First-principles data

Within MACE-MPA-0 (machine-learned potential), Sb_Ge in InGeO₃ in #162 (substituted fraction x = 1/6) is found to have a substitution energy of 0.5 eV.